Computed values

Gd3(BO3)2F3 [#15] | r2SCAN and HSE06 | ε_∞ 3.12 | ionic dielectric constant ε_ion 9.70 | refractive index 1.77 | Δn 0.051 | below-gap reflectance 0.077 | electronic polarizability 16.0 Å³ per formula unit
Gd2SCl4 [#15] | HSE06 | ε_∞ 4.14 | refractive index 2.03 | Δn 0.073 | below-gap reflectance 0.116 | electronic polarizability 20.4 Å³ per formula unit
double perovskite Sr2YNbO6 | r2SCAN | ε_∞ 4.23 | ionic dielectric constant ε_ion 26.4 | refractive index 2.06 | Δn 0.010 | below-gap reflectance 0.119 | electronic polarizability 17.4 Å³ per formula unit
CaY2Se2S2 [#10] | HSE06 | ε_∞ 5.23 | refractive index 2.29 | Δn 0.178 | below-gap reflectance 0.153 | electronic polarizability 26.1 Å³ per formula unit
Li7NbO6 [#146] | HSE06 | ε_∞ 3.26 | refractive index 1.81 | Δn 0.043 | below-gap reflectance 0.082 | electronic polarizability 13.1 Å³ per formula unit
AgCd2GaTe4 [#121] | r2SCAN and r2SCAN+rVV10 | ε_∞ 8.51 | ionic dielectric constant ε_ion 2.67 | refractive index 2.92 | Δn 0.004 | below-gap reflectance 0.240 | electronic polarizability 44.2 Å³ per formula unit
Mg2MnSc2S6 [#12] | r2SCAN and HSE06 | ε_∞ 5.88 | ionic dielectric constant ε_ion 12.1 | refractive index 2.43 | Δn 0.152 | below-gap reflectance 0.173 | electronic polarizability 31.6 Å³ per formula unit
Ga2V3O8 [#15] | HSE06 | ε_∞ 4.60 | refractive index 2.14 | Δn 0.167 | below-gap reflectance 0.132 | electronic polarizability 18.2 Å³ per formula unit